We ran r²SCAN on Ca2MgO3 in P-3m1, trigonal and found that its atomic volume is 12.2 Å³/atom.
When B2S2O9 in C2, monoclinic is calculated with r2SCAN+rVV10, the density is 2.81 g/cm3, the formation energy with respect to competing phases is -56 meV/atom and the E_coh is 5.20 eV/atom.
We ran r²SCAN on MnAu2 in I4/mmm and found that its density is 14.82 g/cm3, its formation energy with respect to competing phases is -13 meV/atom, its E_coh is 3.64 eV/atom and its electronic density of states at the Fermi level N(E_F) is 0.32 per eV per atom. When it is measured, the density is 15.33 g/cm³ (body-centred tetragonal, powder, Debye-Scherrer X-ray diffraction).
We ran r²SCAN on ScNiGa5 in P4/mmm, tetragonal and found that its G is 49 GPa and its elastic modulus (E) is 126 GPa.
When TaSe4 in P4/mcc, tetragonal is calculated with r²SCAN, the atomic volume is 22.9 Å³/atom.
When a (100) slab of V5GeSi2 in I4/mcm, tetragonal is calculated with r²SCAN, the E_surf is 2.67 J/m2.
When AgAl2 in I4/mcm, tetragonal is calculated with r²SCAN, the density is 5.16 g/cm3, the formation energy with respect to competing phases is 125 meV/atom, the E_coh is 3.25 eV/atom and the electronic density of states at the Fermi level N(E_F) is 0.33 per eV per atom.
We ran r²SCAN on a (03-2) slab of Lu7Y8MnO16(O2)8 in P1, triclinic and found that its E_surf is 0.99 J/m2.